Simulation summary

Crystal & Space group & Method & Remark & Result \\
\hline
Rb2TiH6 & Fm-3m & HSE06 & - & calculated direct band gap 3.61 eV \\
Heusler Rh$_2$MnSn & Fm$\bar{3}$m & PBE & - & calculated band gap 0.0 eV \\
Ni$_3$Mo$_2$O$_8$(TeO$_3$) & C2/m & r2SCAN+U & - & formation enthalpy -1.6 eV/atom \\
YMnPt & P$\bar{6}$2m & r²SCAN & - & ρ 9.26 g/cm3; energy relative to competing phases 9 meV atom⁻¹; E$_{coh}$ per atom 5.24 eV/atom; density of states at the Fermi level 0.77 per eV per atom \\
CsBa2CrTe5 & Amm2 & r2SCAN+rVV10 & the magnetic order is undecided & max. atomic moment 3.22 μB; spontaneous magnetization 0.10 T; abs(P(E$_F$)) 19 %; energy change from FM to the most stable non-FM ordering 2.4 meV per magnetic atom \\
KNb$_5$O$_8$ & P4/m & r²SCAN & - & formation enthalpy -2.6 eV/atom \\
NaLiAg$_2$S$_2$ & P$\bar{4}$m2 & HSE06 & - & calculated band gap 1.4 eV \\
Ga2SiSe4 & I222 & HSE06 under pressure (with r2SCAN's cells and pressures) & - & dE_g/d ln V of the lowest direct gap (HSE06) 2.79 eV \\